At the DFT (PBEsol) level, NaLiNb2O6 (space group No. 146) (-1.5% isotropic strain within the (11-20) plane) shows an energy difference ΔE with respect to the unstrained lattice of 2.789 meV per atom and a half-trace of the in-plane stress tensor (compression negative) of -2.212 GPa. According to DFT-LDA, cubic tungstia (uniaxially strained by +0.8% along [001]) (remark: doubtful) has a minimum optical phonon frequency ω_min at the Γ point (imaginary modes negative) of -282.4 cm⁻¹. According to DFT (PBEsol), GaAlBi2 (space group Pmc21) has an enthalpy of formation of 0.10 eV atom⁻¹. At the DFT (PBEsol) level, a sheet of Mo3S4Se2 (remark: doubtful) shows an ionization potential of 5.48 eV. At the DFT (r2SCAN) level, a sheet of WMoS4 shows an ionization potential of 5.87 eV. According to PBE+U, RbSbV2O7 (space group P2/c) has a net magnetization of 0.18 μ_B/atom. According to SCAN, Si3Ge5 (space group P3m1) (remark: doubtful: it includes the strain energy of another functional's geometry) has an enthalpy of formation of 0.03 eV atom⁻¹. According to DFT-LDA, ScN (scandium(III) nitride) (space group No. 194) (remark: doubtful: the gap is so narrow that the bands may be inverted) has a m_h* (harmonic average over directions) of 0.326 mₑ.